- bixbyite In2O3, nitrogen–nitrogen defect pair (N_O–N_O), charge +2, spin 1, about C2 symmetry, nucleus: O with 4 In at 2.16 to 2.23 Å, 2.83 Å from the atom with the most spin, mean of 2 alike: DD-PBE0 on HSE06 geometries isotropic ¹⁷O hyperfine coupling a -6.45 MHz, axial ¹⁷O hyperfine coupling b (A∥ = a + 2b) -1.52 MHz, quadrupole coupling eQVzz/h of ¹⁷O 1.09 MHz, net spin on the atom (in its Voronoi cell) 0.026 electrons
- corundum (Al2O3), silicon at an interstitial site (Si_i), charge state +2, free-carrier scattering neglected, defect concentration 1 × 10²⁰ cm⁻³, directionally averaged: HSE06 (partly with r2SCAN force constants) + T-matrix and Boltzmann transport (remark: the same calculation in r2SCAN missed its lab check on dopants that give free carriers; the defect's scattering is probably a little low) lattice thermal conductivity at 300 K (with only the defect's force-constant change, as if it had no mass) 24.7 W/(m K)
- zincblende GaAs [F-43m], zinc–vacancy defect pair (Zn_Ga–V_As), μ_tot(q = +2) = 0 μB, μ_tot(q = +1) = 1 μB: r²SCAN (remark: one charge is never the lowest (negative U); such values missed their lab check) relaxation energy (charge +2, from the geometry of charge +1) 0.48 eV, Huang Rhys factor (charge +2, from the geometry of charge +1) 39, effective phonon energy (charge +2, along the +2/+1 configuration coordinate) 12 meV, relaxation energy (charge +1, from the geometry of charge +2) 0.36 eV, Huang Rhys factor (charge +1, from the geometry of charge +2) 31, effective phonon energy (charge +1, along the +2/+1 configuration coordinate) 11 meV
- alpha-cristobalite SiO2 (101) surface carrying 4.9 × 10¹⁴ single silanols/cm², band of the Si-O stretch of OH bonded to Si (mixed with the motion of the slab's own bonds; bend of OH bonded to Si; the higher in wavenumber of 2 such; one mode per cell) at the reacting site before the step B-O-H* + Hf(NMe2)4 → B-O-Hf(NMe2)3* + HNMe2 (earlier: BCl3 binds at O-H and loses Cl as HCl, then H2O replaces the grafted group's Cl with OH, releasing HCl (twice)), 1.6 nm² surface cell: rev-vdW-DF2 (remark: such values missed their lab check in r2SCAN+rVV10) harmonic wavenumber 985 cm-1